PBEsol+D3(BJ) predicts that monoclinic C7H7NO2S4 (space group P21/c) (pressurized to 1 GPa) has an electron effective mass m* of 3.26 m₀.